According to r2SCAN+rVV10, Y₅Bi₄Te (Immm) has a volume of 30.7 Å³/atom.